* Co$_{3}$AlO$_{6}$ (space group R3, No. 146): PBEsol with ACBN0's U's mean U of the most electronegative anion's p shell by ACBN0 6.5 eV